Compound & Symmetry & Method & Volume [Å³/atom] \\
\hline
BaICl & Pnma & r²SCAN+D3 & 35 \\